formula; symmetry; system; functional; remark; result
elemental silicon-I; -; Au_Si–C_i, net spin 2 μB at charge +1 and 1 μB at charge 0; HSE06; "the same atoms are lower as another defect; the spin is unsure; from an extrapolated curve; such barriers missed their lab check, and real ones can be far lower"; classical barrier for hole capture at charge state 0 (configuration-coordinate diagram) 0.00 eV
monoclinic hafnium dioxide; P21/c; Mg_Hf–v_O, on the O site with 4 Hf neighbours at a mean 2.20 Å, net spin 1 μB at charge -1 and 0 μB at charge -2, in a metastable form at charge -1; HISS; such barriers missed their lab check, and real ones can be far lower; "ΔEb for electron capture, q = -1 (classical, from potential energy curves along the configuration coordinate) 0.07 eV; ΔEb for e⁻ capture (Marcus), initial charge state -1 0.06 eV"